{"formula": "rhombohedral ordered Mg₀.₅Cd₀.₅S", "sg": "R3m", "case": "point defect As(S) (next to 3 Cd and 1 Mg), 1 in 14", "xc": "PBE", "unit-cell edge length a [Å]": 4.109, "c-axis length [Å]": 20.35, "average of the 4 shortest interatomic distances from the doping site [Å]": 2.609, "relative variation of the volume per atom [%]": 1.051}
{"formula": "trigonal In₃AlGa₂N₆ (101̄0)", "sg": "P31m", "case": "15.2 Å film", "xc": "PBE", "surface energy per unit area [J/m^2]": 1.10}